Computed values

* tetragonal Au<sub>2</sub>InSn<sub>2</sub>Sb (P-4m2): r²SCAN length of lattice vector a 4.756 Å, c lattice constant 6.705 Å, crystallographic density D<sub>x</sub> 9.505 g/cc, average nearest-neighbour interatomic distance 2.897 Å
* tetragonal SrGaAlS<sub>4</sub> (P4/nbm): Hartree-Fock bulk modulus K 33 GPa